{"compound": "amorphous SiO2 with 4.1 OH per nm²", "system": "band of the C-C stretch of CH bonded to two C and Hf (the higher in wavenumber of 2 such; 2 modes per cell) at the reacting site before the step O-H* + O-Hf(C5H5)(NMe2)2* → (O)2Hf(C5H5)(NMe2)* + HNMe2 (earlier: HfCp(NMe2)3 binds at O-H and loses NMe2 as HNMe2), 1.5 nm² cell", "method": "r2SCAN+rVV10", "remark": "such values missed their lab check in r2SCAN+rVV10; one small patch, and a learned potential made the glass", "intensity-weighted ⟨ν̃_harm⟩ [cm⁻¹]": 1391, "harmonic vibrational frequency upon H-to-D isotopic substitution [cm⁻¹]": 1363}
{"compound": "(2×1) phase of H-covered Si(001)", "system": "band of the bend of SiH bonded to Ge and two Si (2 modes per cell) at the reacting site after the step H* + H* → H2(g) (with one atom from each of two neighbouring top atoms that aren't dimerised (SiH-H and GeH-H); each site atom also has an outer H), cell area 2.4 nm²", "method": "r2SCAN+rVV10", "remark": "the product may have lower forms", "intensity-weighted ⟨ν̃_harm⟩ [cm⁻¹]": 620, "harmonic vibrational frequency upon H-to-D isotopic substitution [cm⁻¹]": 460}
{"compound": "β-Si3N4", "space_group": "P63/m", "system": "C on Si's site next to C on Si's site, charge -2, Cs symmetry, local vibrational mode: the 2nd highest of 3 found about its light atoms, in a phonon gap", "method": "r²SCAN", "remark": "its lab check passed, but had no case like this; further local modes may be missing", "mode frequency (harmonic) [cm⁻¹]": 789, "harmonic vibrational frequency (84-site supercell, single k-point) [cm⁻¹]": 780, "harmonic vibrational frequency with carbon-13 substituted for both of the defect's carbon-12 atoms [cm⁻¹]": 781}
{"compound": "CuAu-type In0.5Ga0.5As", "system": "defect pair of the hydrogen interstitial and an arsenic vacancy (H_i–V_As), In and Ga in alternate (001) planes (the real alloy is mostly random), charge 0, Cs symmetry, local vibrational mode: the highest of 3, mainly a stretch of Ga-H", "method": "PBEsol at r2SCAN's lattice", "remark": "the structure may be metastable in r2SCAN", "harmonic vibrational frequency (64-site supercell, single k-point) [cm⁻¹]": 1713}